When a Si atom (in C8H11O2Si; bonded to 2 O and C, and to O of the surface) of the adsorbed product of the step O-H* + SiPh(OMe)3 → O-SiPh(OMe)2* + MeOH on a-SiO2 (4.1 OH/nm²) (coverage 0.69 per nm²) is calculated with HSE06 ΔSCF on r2SCAN+rVV10 geometries (remark: not checked against measurements; one small patch, and a learned potential made the glass; the surface is metastable, as it has a lower form; the product may have lower forms), the core-level Si 2p3/2 binding-energy shift (relative to Si bonded to 3 O and C in gaseous SiPh(OMe)3) is 0.68 eV.
When a Si atom (bonded to 3 Cl and Si, and to O of the surface) of intact adsorbed Si2Cl6 on a-Al2O3 (7.2 OH/nm²) (coverage 0.90 per nm²) is calculated with PBEsol ΔSCF on r2SCAN+rVV10 geometries (remark: not checked against measurements; one small patch, and a learned potential made the glass; the surface is metastable, as it has a lower form; a bond of the surface opens), the chemical shift ΔE_b of the silicon 2p3/2 binding energy relative to silicon bonded to 3 chlorine atoms and to silicon in Si2Cl6 vapour is -1.36 eV.
When a Si atom (in C2H6Si; bonded to 2 C, and to 3 Ru of the surface) of the adsorbed product of the step SiMe3* → SiMe2* + Me* (earlier: SiMe3(NMe2) dissociates at its bond to NMe2) on clean Ru(0001) surface (coverage 0.99 per nm²) is calculated with r2SCAN ΔSCF on r2SCAN+rVV10 geometries (remark: not checked against measurements; the product may have lower forms), the core-level Si 2p3/2 binding-energy shift (relative to Si bonded to N and 3 C in gaseous SiMe3(NMe2), after adding the adsorbate-free surface's work function) is -1.71 eV, the initial-state part of the Si 2p3/2 shift (relative to Si bonded to N and 3 C in gaseous SiMe3(NMe2), after adding the adsorbate-free surface's work function) is 1.55 eV and the final-state (screening) part of the Si 2p3/2 shift (relative to Si bonded to N and 3 C in gaseous SiMe3(NMe2), after adding the adsorbate-free surface's work function) is -3.26 eV.
When a Si atom (in SiH; bonded to H, and to 2 Ru of the surface) of reacted SiH3 (split into SiH (on Ru) and 2 × H (on Ru)) on pristine RuAl (110) facet (coverage 1.00 per nm²) is calculated with r2SCAN ΔSCF on r2SCAN+rVV10 geometries (remark: not checked against measurements; other products may be lower), the Si 2p3/2 CLS relative to Si coordinated to 4 H in an isolated SiH4 molecule, with the pre-adsorption surface work function added is -3.16 eV, the initial-state contribution to ΔCEBE(Si 2p3/2) w.r.t. Si bonded to 4 H in an isolated SiH4 molecule, with the work function φ of the adsorbate-free slab added is 0.91 eV and the core-hole relaxation component of the silicon 2p3/2 binding energy shift relative to Si bonded to 4 H in an isolated SiH4 molecule, vacuum-aligned by adding the work function of the adsorbate-free slab is -4.07 eV.
We ran RPBE ΔSCF on r2SCAN+rVV10 geometries on a Si atom (in Cl3Si; bonded to 3 Cl, and to Ir of the surface) of reacted Si2Cl6 (split into Cl2Si (on Ir), Cl3Si (on Ir) and Cl (on Ir)) on bare Ir(111) (coverage 0.98 per nm²) (remark: not checked against measurements; other products may be lower) and found that its E_B(Si 2p3/2) + Φ(adsorbate-free surface) − E_B(Si 2p3/2, Si bonded to 3 Cl and Si in Si2Cl6 gas) is -2.29 eV.
When a Si atom (in ClSi; bonded to Cl, and to 2 O of the surface) of reacted SiCl2 (split into ClSi (on Hf and O) and Cl (on Hf)) on (-111)-oriented monoclinic HfO2 after surface hydroxylation (2.3 × 10¹⁴ terminal and 2.3 × 10¹⁴ bridging OH groups/cm²) (coverage 0.76 per nm²) is calculated with PBEsol ΔSCF on r2SCAN+rVV10 geometries (remark: not checked against measurements; other products may be lower), the shift in Si 2p3/2 core ionisation energy relative to silicon attached to 2 Cl in SiCl2 gas is -2.62 eV.
When a Si atom (in SiH2; bonded to 2 H, and to N of the surface) of the adsorbed product of the step N-SiH3* + H → N-SiH2* + H2 (earlier: SiH3(NiPr2) binds at N-H and loses NiPr2 as HNiPr2) on (0001)-oriented β-Si3N4 with surface concentrations of 6.0 × 10¹⁴ NH2/cm² and 6.0 × 10¹⁴ NH/cm² (coverage 0.67 per nm²) is calculated with HSE06 ΔSCF on r2SCAN+rVV10 geometries (remark: not checked against measurements; the product may have lower forms; less sure, as electrons probably drifted into a level that the hole pulls down), the ΔBE(Si 2p3/2) vs. Si bonded to 3 H and N in SiH3(NiPr2)(g) is -1.56 eV.
When a Si atom (in CH3Cl2Si; bonded to C and 2 Cl, and to Si of the surface) of reacted SiMeCl3 (split into CH3Cl2Si (on Si) and Cl (on Si)) on bare Si(100), with buckled dimers (p(2×2)) (coverage 0.85 per nm²) is calculated with PBEsol ΔSCF on r2SCAN+rVV10 geometries (remark: not checked against measurements; other products may be lower), the core-level Si 2p3/2 binding-energy shift (relative to Si bonded to C and 3 Cl in gaseous SiMeCl3) is -2.50 eV.